At the HSE06 level, neutral boron at an interstitial site in LaIr$_3$Zn$_2$ [P6/mmm] (36 atoms per supercell) shows a density of states within about 0.4 eV of the Fermi level of 0.435 states/eV per atom.

At the OFR2 level, As substituting for Ge (9-fold site) in Sc3Ni4Ge4 [Immm] (1 in 12) shows a density of states within about 0.4 eV of the Fermi level of 0.524 states/eV per atom.

At the HSE06 level, the (11-20) surface of KICl2 [P63/mmc] (12.5 Å film) shows an electron affinity of 3.32 eV.

According to r2SCAN+D3(BJ), a Cs$_2$IrFCl$_5$(100) slab [I4mm] (14.2 Å thick film) has an ionization energy of 6.16 eV.

At the r2SCAN level, an ultrathin sheet of NbSe$_2$I$_2$ shows a lattice constant a of 7.251 Å, a lattice constant b of 12.12 Å and a height between the outermost atoms of 4.370 Å.

At the HSE06 level, the (100) surface of IrCo5Ni [I4mm] (3.8 Å film) shows a net moment of 1.60 μB/atom.

According to PBEsol+DMFT, aluminum-site arsenic in tau-MnAl (1 out of 16) has a largest lasting moment of a d shell in the paramagnet of 2.548 μB and a largest instantaneous moment of a d shell of 2.959 μB.

According to LDA, RuPb$_8$ [P-62m] has a density of states within about 0.4 eV of the Fermi level of 0.563 states/eV per atom.

At the SOGGA level, BaCuZn$_2$ [R-3m] shows a density of states within about 0.2 eV of the Fermi level of 0.657 states/eV per atom and a mean Fermi velocity of 5.066 10⁵ m/s.

At the EAM (force field) level, ZrCoCu$_2$ [I4/mmm] (remark: doubtful: it relaxed to a cell whose proportions differ from the given one's by over 8%) shows a lowest optical phonon at the zone centre (negative if imaginary) of 138.4 cm⁻¹.

According to r2SCAN+rVV10, the (100) surface of TaRh2Al [I4/mmm] (10.1 Å film) has a work function of 4.76 eV.

At the PET-OMAD-S (machine-learned potential) level, ordered In$_{0.2}$Ga$_{0.8}$As$_{0.6}$Sb$_{0.4}$ [R3m] shows an energy of formation of -0.19 eV/atom.

At the WC level, a neutral thallium vacancy in TlPdF$_3$ [Pm-3m] (40 atoms per supercell) shows a density of states within about 0.4 eV of the Fermi level of 0.277 states/eV per atom.

At the HSE12s level, S substituting for Te (next to 1 Bi and 5 Sn) in Sn4BiTe5 [I4/m] (1 in 15) (remark: doubtful: the cells may differ in a second way, such as a distortion that only some of them made, so their differences needn't come from the stated change) shows a density of states within about 0.4 eV of the Fermi level of 0.269 states/eV per atom.

At the PBEsol level, Ni6SiGe [Fm-3m] shows a bulk modulus of 228 GPa.

According to r2SCAN-L, a neutral Pt vacancy (site 2 of 5) in Y3TaPt12 [P4/mmm] (32-atom cell) has a density of states within about 0.4 eV of the Fermi level of 0.482 states/eV per atom.

At the r2SCAN level, copper-site nickel in chalcopyrite CuAlSe$_2$ [I-42d] (doped with 10% nickel) shows a net spin moment of the cell of 1 μB and a largest spin moment on one atom of 0.874 μB.

At the PBEsol+SOC level, sulfur-site cobalt (site 3 of 8) in AsS$_2$ [P2$_1$] (1 out of 16) shows a net spin moment of the cell of 1.001 μB, a largest spin moment on one atom of 0.925 μB and a largest orbital moment on one atom, in size of 0.092 μB.

At the r2SCAN+D3(BJ)-ATM level, a neutral Nb-on-Ti antisite (site 4 of 5) in Ti5NbC2N4 [P3m1] (48-atom cell) (remark: doubtful: the cells may differ in a second way, such as a distortion that only some of them made, so their differences needn't come from the stated change) shows a density of states within about 0.4 eV of the Fermi level of 0.316 states/eV per atom.

According to PBEsol, a neutral gallium vacancy (site 2 of 5) in InGa$_5$AlAs$_7$ [R3m] (42 atoms per supercell) has a largest spin moment on one atom of 0.112 μB.

At the N12 level, Hf$_4$Zr$_2$S$_3$ [P-1] shows a volume of 18.8 Å³/atom.

At the optB86b-vdW level, a neutral lanthanum vacancy in La$_2$Au$_4$GaSi$_3$ [P-4m2] (30 atoms per supercell) shows a density of states within about 0.4 eV of the Fermi level of 0.420 states/eV per atom.

According to PBEsol, a neutral rhodium vacancy in Mg$_4$Rh$_2$AuCu [R-3m] (32 atoms per supercell) has a density of states within about 0.4 eV of the Fermi level of 0.400 states/eV per atom.

At the r2SCAN level, sodium-site calcium in NaGaSi [P-3m1] (1 out of 18) shows a substitution energy of -1.02 eV.

At the HSE06 level, Zr$_4$AsSeS$_4$ [Cm] (remark: doubtful: it includes the strain energy of another functional's geometry) shows an energy of formation of -1.61 eV/atom.

According to r2SCAN, ordered W$_{0.875}$Mo$_{0.125}$ [R-3m] has a lattice constant a of 8.960 Å and a lattice constant c of 10.98 Å.

According to r2SCAN, a MgCdHgS$_3$(010) slab [Imm2] (8.2 Å thick film) has a surface energy of 0.44 J/m2.

According to PBEsol, BaSrSbI [R3m] has a mean electron mass of 0.37 m_e.

At the BLYP level, YSbS$_3$ [P2$_1$/m] (remark: doubtful: it includes the strain energy of another functional's geometry) shows an energy of formation of -1.14 eV/atom.

At the PBEsol level, Pt$_4$CuSe$_8$ [R-3m] shows a density of states within about 0.4 eV of the Fermi level of 0.264 states/eV per atom.

According to PBEsol, K$_2$HgGeSe$_4$ [I-42m] has an energy of formation of -0.69 eV/atom.

At the r2SCAN+SOC level, a La$_3$Pd$_2$Si$_2$N$_3$(100) slab [I4/mmm] (7.7 Å thick film) shows a density of states within about 0.2 eV of the Fermi level of 0.478 states/eV per atom.